Calculated properties

At the r2SCAN on PBEsol geometries level, antisite disorder in MoSi2 in I4/mmm (long-range order parameter 0.76, where 1 is ordered and 0 random, begun with parallel moments) (remark: run without spin, though such a defect may be magnetic; this functional tends to overestimate metals' moments; relaxed without spin) shows a density of states at the Fermi level of 0.26 states/(eV atom) and an E − E$_{perfect}$ per atom of 0.310 eV per atom.

According to LDA on PBEsol geometries, randomly distributed substitutional W on Rh sites in AlRh in Pm$\bar{3}$m (2.8 defects per 100 lattice sites, i.e. 6% of the Rh sublattice) has a density of states at the Fermi level of 0.23 states/(eV atom).

At the LDA on PBEsol geometries level, randomly distributed substitutional Pd on Al sites in Al in Fm$\bar{3}$m (N$_{defects}$/N$_{sites}$ = 12.0/100) shows a density of states at the Fermi level of 0.37 states/(eV atom).

According to LDA on PBEsol geometries, fluorine atoms inserted at random interstitial positions in Al$_2$Cu in I4/mcm (N$_{defects}$/N$_{sites}$ = 11.9/100) (remark: a cell changed shape, which a film might not allow) has a density of states at the Fermi level of 0.26 states/(eV atom).